First-principles data

Compound  Space group  Case  Theory  Remark  Result  experimental value
orthorhombic cadmium titanate  Pnma, no. 62  -  MVS  -  median energy of optical excitations 5.737 eV  -
tetragonal Al4BAs5  I-4m2, no. 119  cell parameters taken from Al4BP5  DFT-r2SCAN  -  computed minimum direct energy gap 1.040 eV  -
Ca4HfPtO8  P2/m  -1.5% biaxial strain in the (010) plane  DFT-r2SCAN  -  atomic volume 12.6 A^3/atom  -
cubic CoCu4In  F-43m, no. 216  +1.6% (001) biaxial strain  PBEsol+DMFT  -  computed bandgap energy 0.00 eV  -
CaIrGaSn  Cmc21  at 1.5 GPa  DFT-HSE06  -  atomic volume 20.3 A^3/atom  -
tetragonal CoPtRu2Al4  P4mm, no. 99  cell parameters taken from CoPtNi2Al4  HSE03  -  computed bandgap energy 0.00 eV  -
monoclinic La2Pd4Pt2Ga  C2/m, no. 12  -  PET-OMat-S (machine-learned potential)  -  heat of formation -0.88 eV/atom  -
orthorhombic Cs2TiI3Cl3  Fmm2, no. 42  -  DSH  -  computed bandgap energy 3.31 eV  -
tetragonal TiMnSe8  P422, no. 89  -  DFT-r2SCAN  -  computed bandgap energy 0.00 eV  -
rocksalt mercury sulfide  -  -  r2SCAN+D3(BJ)  -  electronic DOS in a window of about ±0.2 eV centered on the Fermi energy 0.430 states/eV per atom; average v_F 5.321 10⁵ m/s; shear modulus (VRH average) 18.79 GPa; E_Hill 52.34 GPa; Poisson's ratio ν_H in the Hill approximation 0.393; polycrystalline P-wave velocity 3.384 km s⁻¹  HgS (cinnabar, P3121): longitudinal speed of sound = 2.4 km/s
hexagonal Zr3Ti3Sn2  P-6m2, no. 187  -  BLYP  -  electronic DOS in a window of about ±0.2 eV centered on the Fermi energy 1.044 states/eV per atom  -
orthorhombic SrHfO3 (strontium hafnate)  Cmcm, no. 63  -  EV93  doubtful  direction-averaged hole mass m_h (harmonic mean) 1.887 mₑ  -
monoclinic Ta2NbW2Si4  C2/m, no. 12  -  DFT-PBEsol  -  electronic DOS in a window of about ±0.2 eV centered on the Fermi energy 0.467 states/eV per atom  -
Pb5S3Se2  Immm  -  DFT-PBEsol  without LO-TO splitting  highest Γ-point phonon frequency 213 cm-1  -
tetragonal UCu2Ge2  P4/nmm, no. 129  -  DFT-HSE06  -  computed bandgap energy 0.00 eV  UCu2Ge2 (ThCr2Si2 type, I4/mmm): band gap = 0 eV (a metal, no gap)
orthorhombic MoGaO4  Cmmm, no. 65  -  DFT-PBEsol  -  Debye temperature (elastic) 650.1 K  -
tetragonal Ba2AlO4  I4/mmm, no. 139  -  DFT-PBEsol  -  single-crystal elastic constant C33 158.5 GPa; single-crystal elastic constant C44 39.00 GPa; Poisson's ratio ν_H in the Hill approximation 0.308; polycrystalline P-wave velocity 5.100 km s⁻¹; polycrystalline transverse sound velocity 2.684 km s⁻¹; Debye temperature (elastic) 368.4 K  -
monoclinic CsCuAs  C2/m, no. 12  -  HSE12s  -  computed bandgap energy 0.00 eV  -
monoclinic C22H14N2O2S  C2/c, no. 15  +1.6% (100) biaxial strain  rVV10  doubtful  electron effective mass m* 4.23 mₑ  -
orthorhombic SeOH2  Pca21, no. 29  pressurized to 1.5 GPa  HSE06+D3  -  lattice parameter a 4.195 Å; lattice constant b 6.883 Å; c-axis length 6.530 Å; crystallographic density D_x 3.416 g/cm³; mean nearest-neighbour (NN) spacing 1.233 Å; shortest Se nearest-neighbour distance 1.479 Å  -
CaCoRuGe2  C2  -  DFT-r2SCAN  -  computed bandgap energy 0.00 eV  -
rhombohedral Nb2CoAl3  R-3m, no. 166  -  DFT-PBEsol  -  lowest zone-center optical phonon frequency (negative if imaginary) 101.2 cm-1  -
hexagonal SrPt2Zn3  P6/mmm, no. 191  -  OFR2  -  computed bandgap energy 0.00 eV  -
rhombohedral CdSb2S4  R-3m, no. 166  -  rev-vdW-DF2  -  heat of formation -0.44 eV/atom  -